Computed values

NiCu (001) surface (C2/m), 7.7 Å thick layer by DFT-LDA -> magnetic moment per atom 0.1 μ_B/atom
La₂SnO, (001) film, thickness t ≈ 9 Å (ordered-cell indices), Pr substitution at the outermost La sites by GGA-PBEsol -> magnetic moment per atom 0.5 μ_B/atom
MnCo₃ (0001) surface (R3̄m), 9.9 Å thick layer by r2SCAN meta-GGA (remark: doubtful: the result may owe much to the strain of another method's geometry) -> magnetic moment per atom 2.1 μ_B/atom
RuI₃ (P3̄1m), sheet, 2L by rVV10 -> magnetic moment per atom 0.0 μ_B/atom
FeRh₂Sn (100) surface (I4/mmm), 4.1 Å thick layer by SOGGA -> magnetic moment per atom 1.0 μ_B/atom
WMnFeAl (110) surface (F4̄3m), 6.2 Å thick layer by SOGGA -> magnetic moment per atom 0.4 μ_B/atom
Nb₄VMn₅ (110) surface (P4/mmm), 8.5 Å thick layer by vdW-DF2 (remark: doubtful) -> magnetic moment per atom 0.3 μ_B/atom
ErAu₄ (110) surface (I4/m), 4.7 Å thick layer by GGA-PBEsol -> magnetic moment per atom 0.5 μ_B/atom
FePt₅ (P4/mmm) by SCAN+rVV10 -> magnetic moment per atom 0.6 μ_B/atom
PtSnV₂Se₈ (C2/m) by r2SCAN+D3(BJ) -> magnetic moment per atom 0.2 μ_B/atom
CuHgO₂ (010) surface (C2/m), 4.5 Å thick layer by HSE06 hybrid DFT -> magnetic moment per atom 0.1 μ_B/atom
Co₃Cu (112̄0) surface (R3̄m), 6.1 Å thick layer by r2SCAN meta-GGA -> magnetic moment per atom 1.4 μ_B/atom
Co5Pt6Ni (Immm), (001) surface, 16.9 Å film by GGA-PBEsol -> magnetic moment per atom 1.1 μ_B/atom
UPtGa (P6̄2m) by GGA-PBEsol -> magnetic moment per atom 0.7 μ_B/atom; vs observed: saturation moment per atom 0.4 μB (Fe2P type, polycrystal, 4.2 K, spontaneous moment)
Fe₂Ni₅ (100) surface (C2/m), 15.0 Å thick layer by GGA-PBEsol -> magnetic moment per atom 1.2 μ_B/atom
Ta8Zn, (110) film, about 14 Å thick, with Ti for the outermost Ta by r2SCAN meta-GGA -> magnetic moment per atom 0.6 μ_B/atom
Ca₂VO₄ (010) surface (Pbam), 9.2 Å thick layer by GGA-PBEsol -> magnetic moment per atom 0.1 μ_B/atom
TiAgIn (100) surface (C2/m), 14.3 Å thick layer by PBEsol+SOC -> magnetic moment per atom 0.2 μ_B/atom
Ti₂MnSe₆ (C2/m) by r2SCAN+rVV10 -> magnetic moment per atom 0.3 μ_B/atom
V (001) surface (Im3̄m), 5.9 Å thick layer by DFT-LDA -> magnetic moment per atom 0.3 μ_B/atom
Pt₃AgCu₈, (001) film, ≈13-Å-thick layer, film plane {111} in the underlying cubic frame, outermost Cu exchanged for Co by GGA-PBEsol -> magnetic moment per atom 0.3 μ_B/atom
VPt₇ (I4/mmm) by MS1 -> magnetic moment per atom 0.2 μ_B/atom
BaVNiAsP (C2221) by r2SCAN meta-GGA -> magnetic moment per atom 0.2 μ_B/atom
PrTeCl (P4/nmm), (100) surface, 6.6 Å film by GGA-PBEsol -> magnetic moment per atom 0.7 μ_B/atom